- a-In–Ga–Zn–O with cation ratio In:Ga:Zn = 3:1:2, O atom (bonded to 2 In and 1 Ga; 3.74 Å from the defect) at interstitial H (charge -1; as H on metal; nearest metals Zn at 1.8 Å, In at 1.9 Å, In at 2.8 Å, Zn at 3.1 Å and Ga at 3.3 Å): DFT (r2SCAN) (remark: not checked against measurements; a learned potential made the glass; usually not the lowest form at this charge; without the cell's charged background, about 0.2 eV higher per unit of positive charge; with the core hole its sign may differ) O 1s XPS binding energy shift (initial-state approximation) referenced to the mean of all O sites in the defect-free film -0.32 eV, initial-state contribution to the O 1s binding energy shift, referenced to the same atom with no defect present -0.10 eV
- amorphous InGaZnO4 (a-InGaZnO4), O atom (bonded to 1 In, 1 Ga and 2 Zn; 3.24 Å from the defect) at an O vacancy (charge 0; the missing O was bonded to 1 In, 1 Ga and 2 Zn; nearest metals Ga at 1.7 Å, Zn at 1.8 Å, Zn at 2.3 Å, In at 2.4 Å and Zn at 3.2 Å): DFT (r2SCAN) (remark: not checked against measurements; a learned potential made the glass; with the core hole its sign may differ) O 1s XPS binding energy shift (initial-state approximation) referenced to the mean of all O sites in the defect-free film 0.33 eV, initial-state contribution to the O 1s binding energy shift, referenced to the same atom with no defect present -0.34 eV
- a-In–Ga–Zn–O with cation ratio In:Ga:Zn = 2:1:3, O atom (bonded to 2 In and 1 Zn; 2.83 Å from the defect) at an O vacancy holding one H (charge +1; as H on metal; the missing O was bonded to 2 In and 1 Zn; nearest metals Zn at 1.8 Å, In at 2.0 Å, In at 2.3 Å, In at 3.3 Å and Zn at 3.5 Å): DFT (r2SCAN) (remark: not checked against measurements; a learned potential made the glass; without the cell's charged background, about 0.2 eV higher per unit of positive charge; with the core hole its sign may differ) O 1s XPS binding energy shift (initial-state approximation) referenced to the mean of all O sites in the defect-free film -0.21 eV, initial-state contribution to the O 1s binding energy shift, referenced to the same atom with no defect present 0.13 eV
- amorphous In-Ga mixed oxide with a molar In-to-Ga ratio of 1:1, O atom (bonded to 1 In and 2 Ga; 3.71 Å from the defect) at an O vacancy holding two H (charge +2; as one H on metal and a hydroxyl; the missing O was bonded to 1 In and 2 Ga; nearest metals In at 2.0 Å, Ga at 2.2 Å, Ga at 2.2 Å, Ga at 3.2 Å and In at 3.3 Å): DFT (r2SCAN) (remark: not checked against measurements; a learned potential made the glass; the structure isn't a minimum in HSE06; without the cell's charged background, about 0.2 eV higher per unit of positive charge; with the core hole its sign may differ) O 1s XPS binding energy shift (initial-state approximation) referenced to the mean of all O sites in the defect-free film -0.08 eV, initial-state contribution to the O 1s binding energy shift, referenced to the same atom with no defect present 0.15 eV